| Crystal | Symmetry | Case | Theory | Remark | Result |
|---|---|---|---|---|---|
| ZrO$_2$ + 6.25 at.% Y (cation basis), orthorhombic Pbca, antipolar, with 1.56% of O sites empty to balance the dopant charge | - | clamped to the polar phase's (111) plane at 0% biaxial strain, in its own lowest orientation, one quasi-random Zr30Y2O63 cell | r²SCAN+rVV10 | - | ECN(Y) 6.4; mean Y bond length 2.259 Å; ECN(Zr) 6.7; mean Zr bond length 2.148 Å; ECN(O) 3.4; mean O bond length 2.151 Å |
| the reaction CH3N(CH)CH2CH2N(CH3)CH3* → CH3N(C)CH2CH2N(CH3)CH3* + H* on Al/Ni-terminated NiAl(110) | - | - | RPBE//rev-vdW-DF2 | - | activation energy (E$_a$) relative to the adsorbed reactant state 0.54 eV |
| theta-aluminum(III) oxide | C2/m | vacancy-vacancy pair (V$_{Al}$–V$_{O}$), charge +1, spin 1, on the Al site with 4 O at a mean 1.77 Å and the O site with 3 Al at a mean 1.83 Å, about C1 symmetry, nucleus: O with 3 Al at 1.79 to 1.94 Å, 4.8 Å from the atom with the most spin | DD-PBE0 on HSE06 geometries | - | ¹⁷O isotropic hyperfine coupling constant -28.3 MHz; anisotropic part b of the ¹⁷O hyperfine interaction (A∥ = a$_{iso}$ + 2b) -40.1 MHz; quadrupolar coupling constant χ of oxygen-17 -6.94 MHz; atomic spin population (Voronoi partitioning) 0.485 electrons |
| transfer of C$_6$H$_6$ from adsorbed Ru(C$_6$H$_6$) to the Ru(10$\bar{1}$5) surface, leaving a Ru adatom | - | - | harmonic transition-state theory on rev-vdW-DF2 | this method missed its lab check on barriers | log10 of the forward rate constant in s⁻¹ at 200 °C 4.3; log10 of the forward rate constant in s⁻¹ at 300 °C 5.7; log10 of the forward rate constant in s⁻¹ at 400 °C 6.7; log10 of the reverse rate constant in s⁻¹ at 300 °C, per site at unit coverages 7.0 |
| O vacancy near the interface of amorphous Al$_2$O$_3$ on cubic bixbyite In$_2$O$_3$(001) | - | 2.4 Å into the bixbyite In2O3 from interface 1, total charge 0, reaction: the O vacancy + H2 → 2 H on its cations | RPBE | one path at one site in one model; the products have a lower arrangement; not checked against measurements | FS energy referenced to the separated reactants, neutral site and gas-phase H$_2$ 1.44 eV |
| low-density amorphous InGaZnO$_4$ (5.24 g/cm³) | - | O atom (neighbours Ga at 1.81 Å (which has 3 O), Ga at 1.83 Å (4 O), Zn at 2.24 Å (5 O); 3.34 Å from the defect) at an O vacancy holding one H (charge 0; as H on metal; the missing O was bonded to 1 In and 2 Zn; nearest metals Zn at 1.9 Å, In at 2.4 Å, Zn at 2.9 Å, Ga at 3.1 Å and Ga at 3.4 Å) | LAK on r²SCAN geometries | not checked against measurements; a learned potential made the glass; the structure isn't a minimum in HSE06; this form is never the stable one in HSE06 | ¹⁷O a$_{iso}$ -36.7 MHz; ¹⁷O hyperfine coupling A$_{xx}$ (smallest-magnitude principal value) -19.3 MHz; intermediate-magnitude principal value of the ¹⁷O hyperfine tensor -20.0 MHz; largest-magnitude ¹⁷O A-tensor principal component -70.8 MHz |
| pristine iridium (111) substrate | - | P atom (in PH2; bonded to 2 H, and to 2 Ir of the surface) of reacted PH3 (split into PH2 (on Ir) and H (on Ir)), coverage 0.98 per nm² | r²SCAN on r²SCAN+rVV10 geometries | other products may be lower | Bader charge on P in the ground state 1.22 e; Bader charge on core-ionised P, counting the hole's positive charge 0.08 e; Bader electrons gained by the adsorbate upon core-hole creation (overestimates the charge transfer) 1.12 |
| pair of neutral He and Sn atoms in vacuum | - | lowest electronic state found, the interaction energy over the bare nuclei's repulsion | scalar-relativistic r²SCAN | not checked against measurements | screening function at an interatomic distance of 0.1 Å 0.467; screening function at an interatomic distance of 0.125 Å 0.403; screening function at an interatomic distance of 0.15 Å 0.352; screening function at an interatomic distance of 0.2 Å 0.280; screening function at an interatomic distance of 0.25 Å 0.227; screening function at an interatomic distance of 0.3 Å 0.183 |
| single Ta-for-Al substitution 4.4 Å under the mixed Al–Ir termination of IrAl(110) | - | - | r²SCAN+rVV10 on rescaled rev-vdW-DF2 geometries | the same calculation in rev-vdW-DF2 missed its lab check on pure metals | substitution energy E$_{sub}$ (Ta on the Al site, elemental solid reference states) 1.48 eV |
| ferroelectric orthorhombic (Pca2_1) Hf$_{0.5}$Zr$_{0.5}$O$_2$ with 3.12% uncompensated oxygen vacancies (per O site) | - | (111) film at -2% biaxial strain, one quasi-random Hf16Zr16O62 cell | DFT (r2SCAN) | not checked against measurements | lattice constant a 5.213 Å; lattice constant b 5.020 Å; c 5.025 Å |
| anion dissociation (GeH$_2$Cl$_2$⁻ → GeHCl$_2$ + H⁻, gas phase) | - | - | ωB97M-V//ωB97X-D3(BJ) | not checked against measurements | ΔE of dissociation at 0 K 3.60 eV |
| tin substituting for gallium together with added hydrogen near the amorphous Al$_2$O$_3$/amorphous InGa$_3$Zn$_2$O$_8$ interface | - | 0.7 Å into the amorphous InGa3Zn2O8 from interface 1 | DFT (r2SCAN) | one site in one model; this method missed its lab check | d(O-H), q = +2 0.977 Å; harmonic wavenumber of the O-H stretching vibration for charge state +2 3448 cm^-1; anharmonic O-H stretch LVM frequency, charge state +2 3164 cm^-1; harmonic ν(O-D) at q = +2 2510 cm^-1; anharmonic stretch wavenumber of the O-D bond, charge +2 2361 cm^-1 |
| oxygen vacancy (V_O) in amorphous indium gallium zinc oxide with In:Ga:Zn = 1:3:6 | - | 154-atom sample no. 1 | HISS | a learned potential made the glass; not checked against measurements | long-range migration barrier from the lowest-energy site, charge state +2 2.16 eV |
| gas-phase dissociation Ge(vinyl)4 → Ge(vinyl)3 + C2H3 | - | - | ωB97M-V//ωB97X-D3(BJ) | not checked against measurements | BDE(0 K) 3.66 eV |
| HfSn intermetallic | P2$_1$3 | r2SCAN structure | r²SCAN with spin–orbit coupling + Boltzmann transport with a constant mean free path | the same calculation in r2SCAN missed its lab check; the lattice has imaginary phonons at 295 K in one or more functionals | weak-field ordinary Hall coefficient at 295 K 1.89 ×10⁻¹⁰ m³/C |
| HfO$_2$($\bar{1}$11) (monoclinic, hydroxylated, 2.3 terminal OH nm⁻² + 2.3 bridging OH nm⁻²) | - | surface O atom (bonded to 2 H and Hf; 0.2 Å above the adsorbate-free surface's top heavy atom) beside intact adsorbed MoOCl4, coverage 0.76 per nm² | r²SCAN+rVV10 | partly dissociated, with a bond stretched by over 18%; a bond of the surface opens | O–H bond length 0.97 Å; O–Hf bond length 2.27 Å |